Calculated properties

(111) twin boundary of NiSi with the MnP structure | DFT-r2SCAN (remark: not checked against measurements) | excess energy of the grain boundary per unit area: 0.748 J/m² | excess volume per unit area: 0.21 Å
Ruddlesden-Popper phase Sr3Ti2O7, (001) film at +3% biaxial strain, space group Cmc21, the ideal Ruddlesden-Popper cell's axes a ≤ b, single domain at 0 K and fixed strain | DFT (LDA) (remark: the same calculation in r2SCAN+rVV10 missed its lab check; the cell is polar, so this may be a frozen ferroelectric's response) | relative permittivity normal to the film between −1 and +1 MV/cm: 20.9 | P(1 MV/cm) − P(0) along the film normal: 1.76 μC/cm2 | stored energy density U (E = 1 MV/cm, out of plane): 0.88 J/cm³
SiC (P63mc), B on C's site at the Si core of the basal 90° Shockley partial, 4H polytype, Burgers vector 1/3⟨1-100⟩, line along ⟨11-20⟩, glide plane (0001), core structure: glide set, with the double-period reconstruction, one defect per 12.3 Å of line | DFT-r2SCAN (remark: this method missed its lab check in Si) | segregation energy to the dislocation with EF at VBM + 0.48 eV, sign chosen so that positive means attraction: 2.19 eV | segregation energy to the dislocation with EF at VBM + 2.4 eV, sign chosen so that positive means attraction: 0.94 eV
methylated a-SiO2 (SiOCH model) with 2.8 Si-CH3 and 1.4 OH per nm², reaction O-H* + Ru(tmm)(CO)3 → O-Ru(CO)3(tmm·H)* (Ru(tmm)(CO)3 = tricarbonyl(trimethylenemethane)ruthenium) at a full inhibitor layer of (dimethylamino)dimethyl(3,3,3-trifluoropropyl)silane (bound by SiMe2(C2H4CF3)(NMe2) + H* → SiC5H10F3* + C2H7N; 0.7 per nm²), 1.45 nm² supercell | HSE06-D3(BJ)//r2SCAN+rVV10 (remark: not checked against measurements; includes a rearrangement of the surface; one patch of a glass that a learned potential made; the slab may have a lower form) | ΔE, separated reactants → adsorbed products: 0.57 eV